[a test of r2SCAN+U's magnetic order (no splitting calculated)] cubic V2SiO4 (Fd-3m, #227): average altermagnetic spin splitting (HSE06) = 0.000 eV
[a test of r2SCAN's magnetic order (no splitting calculated)] monoclinic Cu2O(PO4) (C2/c, #15): average altermagnetic spin splitting (HSE06) = 0.000 eV